| Crystal | Space group | Theory | Result |
|---|---|---|---|
| K3CeU2O9 | P3m1, No. 156 | r2SCAN+U | net magnetization 0.048 T |
| TiMnAs2 | P-3m1, No. 164 | r2SCAN meta-GGA | net magnetization 0.70 T; spin polarization at the Fermi level -1 % |
| RbPuSiSe4 | P-1, No. 2 | r2SCAN+rVV10 | net magnetization 0.29 T |
| FrV2Cl8 | C2/m, No. 12 | r2SCAN+U+rVV10 | net magnetization 0.10 T; spin polarization at the Fermi level 100 % |
| Na4Ce3YS8 | R-3m, No. 166 | r2SCAN meta-GGA | net magnetization 0.090 T |
| La2Ni9Al | Cmmm, No. 65 | r2SCAN meta-GGA | net magnetization 0.11 T; spin polarization at the Fermi level -41 % |
| NaEu2Te3 | C2/c, No. 15 | r2SCAN+rVV10 | net magnetization 0.76 T; spin polarization at the Fermi level 100 % |
| NbNi7As2 | I4/mmm, No. 139 | r2SCAN meta-GGA | net magnetization 0.092 T; spin polarization at the Fermi level 28 % |
| Ti4Ni15Zn | P4/mmm | r2SCAN meta-GGA | net magnetization 0.056 T; spin polarization at the Fermi level -64 % |
| Ca3Cu2V3O12 | Fddd | r2SCAN+U | net magnetization 0.049 T; spin polarization at the Fermi level -100 % |
| Ca2V(HPO4)2(PO4)·H2O | C2/c, No. 15 | r2SCAN+U | net magnetization 0.096 T |
| Nb6VMo | I4/mmm, No. 139 | r2SCAN meta-GGA | net magnetization 0.15 T; spin polarization at the Fermi level -23 % |